Calculated properties

We ran r²SCAN+rVV10 on the band of the O-H stretch of OH bonded to three Zn (one mode per cell) at the reacting site after the step O-H* + SiMe3(NMe2) → O-SiMe3* + HNMe2 on hydroxylated wurtzite ZnO(0001) (5.6 bridging OH/nm²) (1.1 nm² cell) (remark: not checked against measurements; the slab has an unscreened polarization field; the product may have lower forms) and found that its absolute IR intensity A per cell (E-field perpendicular to the surface) is 13 km/mol.
We ran ωB97X-D3(BJ) on gaseous AlH(CH2)(CH3) and found that its electric dipole moment is 0.84 D.
We ran rev-vdW-DF2 on MoO2(acac)2 adsorbed on Mo(110) precovered with 11.4 Si per nm² (1.75 nm² cell, acac: acetylacetonate) and found that its shortest adsorbate-to-substrate O–Si bond distance is 1.64 Å, its longest C–C bond in the adsorbed species is 1.50 Å, its maximum Mo–O bond distance in the adsorbate is 2.03 Å and its maximum C–O bond distance in the adsorbate is 1.30 Å.
We ran B2GP-PLYP-D3(BJ)//ωB97X-D3(BJ) on the gas-phase ion-pair formation e⁻ + GeEtCl2 → GeEtCl⁺ + Cl⁻ + e⁻ (remark: not checked against measurements) and found that its thermochemical threshold at 0 K is 7.60 eV.
We ran optB88-vdW//r²SCAN+rVV10 on the reaction O-H* + Ru(dmpd)2 → O-Ru(dmpd)* + Hdmpd (Ru(dmpd)2 = bis(2,4-dimethylpentadienyl)ruthenium) on hydroxylated ZrO2(-111) in the monoclinic phase, with 4.5 bridging OH/nm² (1.33 nm² cell) (remark: not checked against measurements) and found that its ΔE, separated reactants → adsorbed products is -0.68 eV, its ΔE, separated reactants → separated products is 0.71 eV, its reaction energy from the separated reactants to the separated products, with the surface annealed is -0.06 eV and its desorption energy E_des of the gas-phase product is 1.39 eV.
When an extra Al atom in amorphous CaMgSi2O6 (charge +2, Fermi level at mid-gap, mean over cells' lowest sites) is calculated with HSE06 on r²SCAN geometries (remark: not checked against measurements; a learned potential made the glass; charge or spin leaves the guest in some cells), the solution energy relative to a free Al atom is -4.59 eV.
When one Ca atom on free-standing monolayer h-BN with a 21.8° tilt boundary of pentagons and heptagons, with N-N bonds (where it lands from above) is calculated with r²SCAN+rVV10, the q_Bader(Ca) is 1.51 e, the Hirshfeld spin moment of Ca is 0.00 μB, the total magnetic moment is 0 μB, the shortest Ca-N distance is 2.11 Å and the shortest Ca-B distance is 2.40 Å.
When a Zn atom (neighbours O at 1.93, 1.98 and 2.00 Å; H at 1.69 Å; nearest metal Zn at 2.79 Å; 1.69 Å from the defect) at an O vacancy holding two H (charge +2; as one H on metal and a hydroxyl; the missing O was bonded to 1 In and 3 Zn; nearest metals Zn at 1.9 Å, Zn at 1.9 Å, In at 2.4 Å, Zn at 2.5 Å and Zn at 3.0 Å) in indium zinc oxide (amorphous, 1 In per 3 Zn) is calculated with r²SCAN ΔSCF (remark: not checked against measurements; a learned potential made the glass; without the cell's charged background, about 0.2 eV higher per unit of positive charge), the Zn 2p chemical shift in binding energy, referenced to the average of all Zn sites in the defect-free film is 0.91 eV.